DFT results

BeCdSeTe (Pmm2), +0.5% uniaxial strain along [001]; rMS-RPBEl; mean atomic volume: 26 Å^3/atom
KNaCuAs (Ama2, orthorhombic); PET-OMat-S (machine-learned potential); mean atomic volume: 25 Å^3/atom
PdTe₂Se₃ (Pm, monoclinic); SCAN (remark: doubtful: it includes the strain energy of another functional's geometry); formation energy: -0.2 eV/atom
barium cyanamide (BaCN₂) (C2/m, monoclinic); BEEF-vdW; mean atomic volume: 21 Å^3/atom